First-principles data

Formula & Space group & System & Method & Remark & Result \\
\hline
reaction Mo((CH3)3CN)2(N(CH3)2)2* → Mo((CH3)3CN)2(CH3NCH2)(N(CH3)2)* + H* on Mo(110) precovered with 4.6 NH per nm² & - & 1.75 nm² of surface per periodic cell & optB88-vdW//rev-vdW-DF2 & the same calculation in rev-vdW-DF2 missed its lab check on clean surfaces' barriers & reaction barrier measured from the adsorbed reactant 0.51 eV; transition-state energy referenced to the vapor-phase reactant -3.07 eV; transition-state destabilisation relative to the clean surface, both energies referenced to the gas (positive = less stable) 1.13 eV \\
α-Al2O3 & R-3c & C on Al's site next to interstitial O, charge -3, atom: O with 1 C at 1.25 Å and 2 Al at 1.93 to 2.02 Å, part of the defect & r2SCAN & - & QTAIM atomic charge of O in the ground state -1.38 e; Δq$_{Bader}$(O) relative to the pristine bulk 0.29 e \\
adsorbed tungsten cluster of 4 atoms on clean TiC(100) & - & lowest-energy geometry found, no chemical reaction with the support & RPBE & the same calculation in r2SCAN+rVV10 missed its lab check; rests on an intact structure that is metastable against reacting with the surface & adatom detachment energy (one atom, final state an isolated adatom) 2.67 eV \\
substitutional Al on the Ga site in freestanding GaTe monolayer & - & - & r²SCAN+rVV10 & not checked against measurements & formation energy when neutral (from fcc Al and solid Ga) -0.11 eV \\